DFT results

The reaction C2H3O2* + H2O → AcOH + OH* at a full inhibitor layer of acetic acid (bound by AcOH + OH* → C2H3O2* + H2O; 3.4 per nm²) on a-SiO2 (4.1 OH/nm²) (1.45 nm² cell, gas at 10 Pa) was studied in transition-state theory on HSE06-D3(BJ)//r2SCAN+rVV10 (remark: r2SCAN+rVV10 missed its lab check on layers' densities and losses; one patch of a glass that a learned potential made; the slab has a lower form), where its activation energy from the local Arrhenius slope for gaseous product desorption at 250 °C equals 0.54 eV and its log10 of the rate coefficient for desorption of the gaseous product in s⁻¹ at 250 °C equals 11.2.

The reaction N-H* + ZrCl4 → N-ZrCl3* + HCl on a-Si3N4 slab terminated by NH2 (4.3 nm⁻²) and NH (4.3 nm⁻²) (1.16 nm² cell, gas at 10 Pa) was studied in transition-state theory on r2SCAN+rVV10 (remark: not checked against measurements; its edge-sharing tetrahedra may be unusually reactive; one patch of a glass that a learned potential made; the slab has a lower form; with estimated vibrations), where its activation energy from the local Arrhenius slope for gaseous product desorption at 250 °C equals 0.38 eV, its lg(A/s⁻¹), desorption of the gaseous product, T = 250 °C equals 15.3 and its log10 of the rate coefficient for desorption of the gaseous product in s⁻¹ at 250 °C equals 11.6.

Within transition-state theory on r2SCAN+rVV10, the reaction O-H* + HfCp2Me2 → O-Hf(C5H5)2Me* + CH4 (HfCp2Me2 = bis(cyclopentadienyl)dimethylhafnium) at a full inhibitor layer of acetic acid (bound by AcOH + OH* → C2H3O2* + H2O; 6.7 per nm²), less one molecule per cell, on amorphous HfO2 with 6.7 OH per nm² (1.19 nm² cell, gas at 10 Pa) (remark: not checked against measurements; a surface atom is drawn up, over an unknown barrier; one patch of a glass that a learned potential made; with estimated vibrations) is found to have an activation energy from the local Arrhenius slope for gaseous product desorption at 250 °C of 0.13 eV, a lg(A/s⁻¹), desorption of the gaseous product, T = 250 °C of 12.9 and a log10 of the rate coefficient for desorption of the gaseous product in s⁻¹ at 250 °C of 11.7.